Within r²SCAN, the bound B–vacancy pair, with the vacancy on the Si site, in tetragonal MoSi2 in I4/mmm, tetragonal (B with 5 Si and 5 Mo neighbors) is found to have an energy quantum of the softest of the three localised boron vibrations with the host held fixed of 37 meV, an intermediate ħω of the three localized B modes in a rigid host lattice of 37 meV and a highest B vibrational frequency ħω in the rigid-lattice approximation of 37 meV.